| Compound | Symmetry | Theory | Shear modulus [GPa] | Young's modulus [GPa] |
|---|---|---|---|---|
| PdAsSe | #60 | r2SCAN+rVV10 | 26 | 69 |
| GaGeP | P3m1 | r²SCAN | 56 | 137 |
| NaVO$_3$ | #9 | r2SCAN+rVV10 | 37 | 96 |
| Sr$_4$YN$_3$ | #166 | r²SCAN | 14 | 38 |
| TiTa2W3RuOs2Sn | P4/nmm | r²SCAN | 127 | 330 |
| PbSn$_2$GeTe$_4$ | #6 | r2SCAN+rVV10 | 16 | 39 |
| MnIrAl$_4$ | #47 | r²SCAN | 97 | 235 |
| MgHf3S6 | R-3 | r2SCAN+rVV10 | 42 | 104 |
| ZnGeTeO6 | P312 | r²SCAN | 67 | 175 |
| Mg$_2$CdZnSe$_4$ | #121 | r2SCAN+rVV10 | 19 | 50 |
| Ca3WO6 | R3 | r2SCAN+U | 58 | 151 |
| RbPrZnS$_3$ | #62 | r2SCAN+rVV10 | 24 | 61 |
| Nb2CS2 | R-3m | r²SCAN | 36 | 89 |
| Ti$_3$NbO$_7$N | #8 | r²SCAN | 56 | 154 |
| Ga$_3$Al$_3$O$_8$ | #8 | r²SCAN | 61.6 | 162 |
| BaEr$_2$PtO$_5$ | #62 | r²SCAN | 58 | 150 |